alpha-cristobalite SiO2 (101) surface carrying 4.9 × 10¹⁴ single silanols/cm², band of the O-H stretch of hydrogen-bonded OH bonded to Si (2 modes per cell) at the reacting site after the step Hf-O-H* + SiH(NMe2)3 → Hf-O-SiH(NMe2)2* + HNMe2 (earlier: HfCl4 binds at O-H and loses Cl as HCl, then H2O replaces the grafted group's Cl with OH, releasing HCl (three times)), in-plane cell area of 1.6 nm² by r²SCAN+rVV10 (remark: the product may have lower forms) => bond length averaged over the stretching bonds 0.990 Å, Cartesian force constant of the bonded pair projected onto the bond axis 36.4 eV/Å², hydrogen-bonded H···O separation 1.67 Å